With r²SCAN+rVV10//rev-vdW-DF2, we obtain for the decomposition of an adsorbed C6 chain to adsorbed CCCCC and a carbon adatom on the (111) surface of rhodium (chain-C6: a chain of bare carbon atoms) (remark: the same calculation in rev-vdW-DF2 missed its lab check; the slab's lower magnetic state isn't used) a forward activation barrier from the adsorbed reactant of 1.16 eV.
Calculations on the reaction Ti(Cp)* → Ti* + (Cp)* on Si/Ti-terminated C54-TiSi2(131) (axes a < b < c) with rev-vdW-DF2 (remark: this method missed its lab check; a much lower path may exist) yield a forward activation barrier from the adsorbed reactant of 1.71 eV.
Calculations on SiH(CH3)3(ads) → SiH(CH3)2(ads) + CH3(ads) on Ir(111) with optB88-vdW//rev-vdW-DF2 (remark: the same calculation in rev-vdW-DF2 missed its lab check; it probably has a faster way to split) yield a forward activation barrier from the adsorbed reactant of 1.06 eV and a transition-state energy relative to the gas-phase reactant of 0.52 eV.
Calculations on the decomposition of surface-bound HCOO to surface-bound CO2 and hydrogen adatom on Ru(10-11) with RPBE//rev-vdW-DF2 yield a forward activation barrier from the adsorbed reactant of 0.86 eV.
Calculations on the decomposition of surface-bound CH3NH2 to surface-bound CH3NH and hydrogen adatom on Mo(110) with r²SCAN+rVV10//rev-vdW-DF2 (remark: the same calculation in rev-vdW-DF2 missed its lab check) yield a forward activation barrier from the adsorbed reactant of 0.77 eV and a transition-state energy relative to the gas-phase reactant of -0.63 eV.
With RPBE//rev-vdW-DF2, we obtain for the ligand-loss step on Al/Sc-terminated Al3Sc(111) (Sc(CH3C(CH2)CH3)Br2* → ScBr2* + CH3C(CH2)CH3*) a forward activation barrier from the adsorbed reactant of 1.03 eV.
Calculations on *Co(CO)3(NO) → *Co(CO)2(NO) + *CO on the Si-terminated (111) facet of CoSi2 with rev-vdW-DF2 (remark: this method missed its lab check; the saddle is mainly another motion than the bond's breaking; a reactant or product has no intact minimum) yield a forward activation barrier from the adsorbed reactant of 0.59 eV and a transition-state energy relative to the gas-phase reactant of 0.20 eV.
Calculations on Br–Si bond scission of SiBr* to Br* + Si* over the Si termination of tetragonal MoSi2(112) with r²SCAN+rVV10//rev-vdW-DF2 (remark: the same calculation in rev-vdW-DF2 missed its lab check; the surface itself rearranges) yield a forward activation barrier from the adsorbed reactant of 0.28 eV.
With r²SCAN+rVV10//rev-vdW-DF2, we obtain for bond scission in Ta(NH2)Cl3* to give TaCl3* and NH2* on the N-terminated ε-TaN(10-11) slab (remark: the same calculation in rev-vdW-DF2 missed its lab check) a forward activation barrier from the adsorbed reactant of 0.54 eV.
Calculations on the transfer of one chlorine atom from adsorbed Mo(NH2)Cl2 to the Mo/N-terminated β-Mo2N(001) surface to leave adsorbed Mo(NH2)Cl with rev-vdW-DF2 (remark: this method missed its lab check) yield a forward activation barrier from the adsorbed reactant of 0.04 eV.
Calculations on *CH3C(C)C(CH2)CH2 → *CH2CCH2 + *CH3CC on the Al-terminated (100) facet of RuAl with r²SCAN+rVV10//rev-vdW-DF2 (remark: the same calculation in rev-vdW-DF2 missed its lab check) yield a forward activation barrier from the adsorbed reactant of 2.04 eV.
Calculations on the reaction Ni(CH2CCH2)* → Ni* + CH2CCH2* on Ni-terminated δ-Ni2Si(100) (axes b < a < c) with r²SCAN+rVV10//rev-vdW-DF2 (remark: the same calculation in rev-vdW-DF2 missed its lab check) yield a forward activation barrier from the adsorbed reactant of 0.52 eV.
Calculations on the surface reaction COH_ads → CO_ads + H_ads on NiSi(010) terminated by both Ni and Si atoms (axis convention b < a < c) with rev-vdW-DF2 (remark: this method missed its lab check) yield a forward activation barrier from the adsorbed reactant of 0.49 eV.
Calculations on the reaction ring-C6* → chain-C6* on Si-terminated IrSi(011) (axes b < a < c) (chain-C6: a chain of bare carbon atoms, ring-C6: a ring of bare carbon atoms) with optB88-vdW//rev-vdW-DF2 (remark: the same calculation in rev-vdW-DF2 missed its lab check) yield a forward activation barrier from the adsorbed reactant of 0.82 eV.